Relaxed structures from a DFT study of a recoiling Ga atom in GaSb (F-43m); bonded to 4 Sb, 144-atom cell at 0 K, 28° from pointing at a bonded neighbour, on a line that passes 0.5 Å from the Ga atom 4.3 Å ahead

They can include metastable forms, forms that only their symmetry keeps from distorting, and reference structures, such as a clean host or a free molecule. Many lattices were held, and may come from another functional. Learned potentials proposed many of the starting structures, and made any amorphous part.

A supercell after a recoil (72 Ga and 72 Sb atoms), relaxed in r2SCAN:
144
Lattice="12.2667 -9.2 -9.2 12.2667 -9.2 9.2 -12.2667 -9.2 9.2" pbc="T T T"
Sb 10.802 -10.684 -7.674
Ga 12.321 -12.238 -6.144
Ga 9.272 -9.157 -6.128
Sb 10.775 -13.758 -4.624
Sb 16.893 -13.764 -4.625
Sb 7.729 -10.665 -4.581
Sb 13.854 -10.687 -4.613
Ga 12.306 -15.282 -3.089
Ga 18.406 -15.296 -3.081
Ga 15.364 -12.252 -3.086
Ga 9.255 -12.231 -3.075
Ga 6.19 -9.124 -3.065
Ga 6.182 -15.265 -3.018
Sb 7.728 -7.575 -1.562
Sb 4.656 -4.536 -1.559
Sb 4.673 -16.852 -1.526
Sb 10.765 -16.792 -1.542
Sb 16.918 -16.835 -1.53
Sb 7.714 -13.722 -1.508
Sb 13.828 -13.747 -1.539
Sb 4.652 -10.661 -1.532
Sb 10.781 -10.695 -1.538
Ga 6.184 -18.398 0.005
Ga 18.467 -18.359 0.006
Ga 0.061 -18.348 -0.019
Ga 12.308 -18.299 -0.002
Ga 3.151 -15.315 -0.006
Ga 9.233 -15.281 0.008
Ga 15.382 -15.277 -0.042
Ga 6.181 -12.185 0.011
Ga 12.302 -12.221 0.013
Ga 3.116 -9.149 0.019
Ga 9.248 -9.135 -0.031
Ga 6.188 -6.061 -0.014
Ga 3.057 -3.083 -0.006
Ga 0.208 -12.335 0.069
Sb 10.786 -19.85 1.532
Sb 1.588 -16.821 1.521
Sb 7.703 -16.832 1.535
Sb 4.643 -13.737 1.525
Sb 13.846 -10.689 1.541
Sb 7.716 -10.645 1.532
Sb -1.814 -7.967 1.48
Sb 4.655 -7.594 1.525
Sb 1.471 -4.656 1.495
Sb 16.942 -19.881 1.554
Sb 13.862 -16.781 1.55
Sb 19.99 -16.823 1.55
Sb -1.434 -13.773 1.557
Sb 10.768 -13.75 1.551
Sb 16.92 -13.754 1.554
Sb 1.598 -10.667 1.583
Ga 12.317 -21.4 3.047
Ga 3.109 -18.365 3.038
Ga 6.175 -15.27 3.046
Ga -2.917 -12.077 2.951
Ga -2.965 -6.161 3.048
Ga 3.078 -6.089 3.043
Ga 6.181 -21.42 3.078
Ga 18.472 -21.41 3.099
Ga 9.256 -18.331 3.079
Ga 15.408 -18.33 3.061
Ga 0.069 -15.31 3.089
Ga 12.326 -15.254 3.097
Ga 18.509 -15.26 3.1
Ga 3.129 -12.208 3.086
Ga 9.237 -12.193 3.061
Ga 15.415 -12.16 3.091
Ga -0.019 -9.118 3.055
Ga 6.18 -9.119 3.065
Sb -4.477 -13.651 4.52
Sb 16.929 -22.954 4.614
Sb 7.725 -19.877 4.647
Sb 13.882 -19.893 4.571
Sb -1.478 -16.821 4.613
Sb 4.612 -16.797 4.556
Sb 16.915 -16.782 4.609
Sb 1.58 -13.742 4.607
Sb 7.687 -13.717 4.575
Sb 13.879 -13.725 4.608
Sb 4.655 -10.653 4.601
Sb 10.784 -10.7 4.618
Sb -4.554 -7.561 4.647
Sb 1.562 -7.62 4.58
Sb 7.722 -7.606 4.608
Sb 10.777 -16.805 4.67
Sb -1.422 -10.694 4.663
Ga 12.322 -24.494 6.129
Ga 9.394 -21.433 6.143
Ga 15.407 -21.409 6.127
Ga 0.051 -18.364 6.135
Ga 6.174 -18.204 6.149
Ga 3.115 -15.269 6.125
Ga -3.006 -15.233 6.096
Ga -6.056 -12.202 6.095
Ga 6.185 -12.177 6.127
Ga -3.018 -9.149 6.124
Ga 3.096 -9.138 6.119
Ga 9.253 -9.15 6.136
Ga 12.346 -18.472 6.183
Ga 15.36 -15.283 6.164
Ga 9.115 -15.239 6.193
Ga 0.083 -12.22 6.188
Ga 12.315 -12.235 6.161
Ga 9.243 -18.327 6.601
Sb 7.78 -22.998 7.607
Sb 13.913 -23.001 7.639
Sb 4.596 -19.814 7.605
Sb 4.585 -13.654 7.641
Sb 13.872 -10.686 7.643
Sb 10.777 -26.008 7.663
Sb 1.59 -16.819 7.653
Sb 13.824 -16.85 7.686
Sb -1.466 -13.758 7.685
Sb 10.767 -13.788 7.688
Sb -4.53 -10.695 7.666
Sb 7.739 -10.686 7.677
Sb 1.581 -10.639 7.694
Sb 10.858 -19.994 7.867
Sb 7.591 -16.721 7.882
Ga 9.275 -24.49 9.245
Ga 3.101 -18.319 9.239
Ga 12.113 -15.501 9.243
Ga 0.062 -15.296 9.207
Ga -2.997 -12.213 9.206
Ga 3.095 -12.16 9.224
Ga 9.257 -12.231 9.218
Ga 6.038 -15.103 9.272
Sb 6.441 -21.151 9.356
Sb -1.476 -16.838 10.726
Sb -4.54 -13.741 10.735
Sb 1.578 -13.735 10.728
Sb -7.647 -10.733 10.725
Sb 4.606 -16.756 10.76
Sb 7.737 -13.743 10.784
Ga 8.235 -19.362 11.029
Ga 6.312 -18.239 12.131
Ga -3.015 -15.301 12.243
Ga 0.044 -18.365 12.279
Ga 3.078 -15.256 12.302
Sb 4.769 -19.825 13.71
Sb 1.579 -16.832 13.809
Sb -1.458 -13.789 13.754
Ga 3.172 -18.366 15.289
